DFT results

[HSE06] cubic GaLiK2F6 (space group Fm-3m), at 2.5 GPa: calculated smallest direct gap = 9.075 eV